Calculated properties

* W2MoSi4Ge2 (C2), (001) surface, 20.1 Å film: DFT (r2SCAN) workfunction 4.4 eV
* PtCs2H3F3 (110) (#42), 6.2 Å film: hybrid DFT (HSE06) calculated band-gap energy 4.1 eV
* W2Si3Ge (Amm2): DFT-PBE (remark: doubtful: it includes the strain energy of another functional's geometry) enthalpy of formation -0.2 eV atom⁻¹
* LaB5C (#99), neutral lanthanum vacancy defect, 56-atom cell: DFT-PBE DOS within ~0.4 eV of E_F 0.197 states/eV per atom